[HSE06 (relaxed in HSE06)] incorporated water (one molecule, as H2O or two hydroxyls) in low-density InGaZnO4 glass (ρ = 5.24 g·cm⁻³), at a site beside a void where it rests at charge 0 as two hydroxyls, with O bonded to Ga at 1.89 Å, In at 2.20 Å, and O bonded to Zn at 2.11 Å, Zn at 2.12 Å, In at 2.28 Å (remark: a learned potential made the glass; not checked against measurements, and a related check on crystals missed; one site in one model; includes a lasting rearrangement of the glass): relative energy of the two-OH form (intact molecule taken as zero) = -0.17 eV
[HSE06-D3(BJ)//r2SCAN+rVV10] H-terminated Ge(111) (one H per surface Ge atom), etch step (*Ge)SiI3 + I2(g) → *GeI + SiI4(g) (I2 breaking the last Si-Ge back bond), 1.25 nm² slab model (remark: r2SCAN+rVV10 missed its lab check on barriers; a lower path may exist): intrinsic activation barrier (referenced to the adsorbed reactants) = 1.81 eV, E_TS (relative to separated reactants) = 1.11 eV, backward barrier from the surface-bound products = 2.82 eV, effective activation energy E_a,eff (largest rise from any state to any subsequent state, desorption included) = 1.81 eV
[HSE06 ΔSCF on r2SCAN+rVV10 geometries] (101) face of alpha-cristobalite SiO2 carrying 4.9 hydroxyls per square nanometre as single silanols, C atom (in C7H19HfN2O; bonded to 2 H, N and C; one of 2 alike) of the adsorbed product of the step O-Hf(NEtMe)3* + MeOH → O-Hf(NEtMe)2(OMe)* + HNEtMe (earlier: Hf(NEtMe)4 binds at O-H and loses NEtMe as HNEtMe), surface coverage 0.61 nm⁻² (remark: not checked against measurements; the product may have lower forms): C 1s CLS relative to C bonded to 2 H, one N and one C in an isolated Hf(NEtMe)4 molecule = -0.29 eV
[transition-state theory on ωB97M-V//r2SCAN+rVV10] amorphous HfO2 with 6.7×10¹⁴ OH/cm², reaction O-H* + HfCpCl3 → O-HfCl3* + CpH (HfCpCl3 = trichloro(cyclopentadienyl)hafnium) at a full inhibitor layer of bis(dimethylamino)dimethylsilane (bound by SiMe2(NMe2)2 + H* → SiC4H12N* + C2H7N; 1.7 per nm²), less one molecule per cell,, 1.19 nm² slab cell, gas phase at 10 Pa (remark: not checked against measurements; a higher saddle may lie on the way; an unconfirmed saddle; includes a rearrangement of the surface; one patch of a glass that a learned potential made; other bonds change too; with estimated vibrations): log10 of the net rate per site in s⁻¹ at 150 °C, ignoring competing reactions = 4.1, log10 of the net rate per site in s⁻¹ at 250 °C, ignoring competing reactions = 4.1, log10 of the net rate per site in s⁻¹ at 350 °C, ignoring competing reactions = 4.0